Calculated properties

* V₅Se₈ (C2/m, No. 12): r2SCAN+rVV10 equilibrium crystal shape (ECS) elongation 1.05, equilibrium morphology flatness 3.98, largest {hkl} Wulff area fraction 66 %, mean surface energy of the equilibrium morphology 0.42 J m-2, formation energy of a 5 nm nanoparticle -0.790 eV atom⁻¹, sphericity (Wulff construction) 0.67
* NdCo₉Si₄ (I4/mcm, No. 140): r2SCAN equilibrium crystal shape (ECS) elongation 1.035, equilibrium morphology flatness 1, largest {hkl} Wulff area fraction 40 %, mean surface energy of the equilibrium morphology 2.18 J m-2, formation energy of a 5 nm nanoparticle -0.187 eV atom⁻¹, sphericity (Wulff construction) 0.98
* Hf2Zr8ZnSb5 (I422): r2SCAN equilibrium crystal shape (ECS) elongation 1, equilibrium morphology flatness 1.08, largest {hkl} Wulff area fraction 26 %, mean surface energy of the equilibrium morphology 1.54 J m-2, formation energy of a 5 nm nanoparticle -0.467 eV atom⁻¹, sphericity (Wulff construction) 0.98
* In2AlSb3 (I-4m2): r2SCAN+rVV10 equilibrium crystal shape (ECS) elongation 1, equilibrium morphology flatness 1.009, mean surface energy of the equilibrium morphology 0.62 J m-2, formation energy of a 5 nm nanoparticle -0.042 eV atom⁻¹, sphericity (Wulff construction) 0.92
* Mg₃Ir₃Si₈ (F4̄3m, No. 216): r2SCAN equilibrium crystal shape (ECS) elongation 1, equilibrium morphology flatness 1, mean surface energy of the equilibrium morphology 1.299 J m-2, formation energy of a 5 nm nanoparticle -0.314 eV atom⁻¹, sphericity (Wulff construction) 0.93
* PrMnSi (P4/nmm, No. 129): r2SCAN equilibrium crystal shape (ECS) elongation 1, equilibrium morphology flatness 1.58, largest {hkl} Wulff area fraction 34 %, mean surface energy of the equilibrium morphology 1.12 J m-2, formation energy of a 5 nm nanoparticle -0.400 eV atom⁻¹, sphericity (Wulff construction) 0.89
* Sr4Cu2O7 (P21/c): r2SCAN+U equilibrium crystal shape (ECS) elongation 1.21, equilibrium morphology flatness 1.259, largest {hkl} Wulff area fraction 38 %, mean surface energy of the equilibrium morphology 0.87 J m-2, formation energy of a 5 nm nanoparticle -2.114 eV atom⁻¹
* VSiO3 (C2/c): r2SCAN equilibrium crystal shape (ECS) elongation 1.34, equilibrium morphology flatness 1.06, largest {hkl} Wulff area fraction 33 %, mean surface energy of the equilibrium morphology 1.36 J m-2, formation energy of a 5 nm nanoparticle -2.587 eV atom⁻¹
* Sc₂MgCu₃ (P3̄m1, No. 164): r2SCAN equilibrium crystal shape (ECS) elongation 1, equilibrium morphology flatness 1.006, mean surface energy of the equilibrium morphology 1.38 J m-2, formation energy of a 5 nm nanoparticle -0.040 eV atom⁻¹, sphericity (Wulff construction) 0.94
* Nd₅AlSe₄ (I4/m, No. 87): r2SCAN+rVV10 equilibrium crystal shape (ECS) elongation 1.03, equilibrium morphology flatness 1, mean surface energy of the equilibrium morphology 0.79 J m-2, formation energy of a 5 nm nanoparticle -1.612 eV atom⁻¹, sphericity (Wulff construction) 0.83, {001} Wulff area fraction 33.8 %
* Y₅S₇ (C2/m, No. 12): r2SCAN equilibrium crystal shape (ECS) elongation 1.02, equilibrium morphology flatness 1.076, largest {hkl} Wulff area fraction 55 %, mean surface energy of the equilibrium morphology 0.69 J m-2, formation energy of a 5 nm nanoparticle -2.259 eV atom⁻¹, sphericity (Wulff construction) 0.86
* Sc7Pt2Te2 (Imm2): r2SCAN+rVV10 equilibrium crystal shape (ECS) elongation 1.36, equilibrium morphology flatness 1.01, largest {hkl} Wulff area fraction 39 %, mean surface energy of the equilibrium morphology 1.176 J m-2, formation energy of a 5 nm nanoparticle -0.854 eV atom⁻¹, sphericity (Wulff construction) 0.93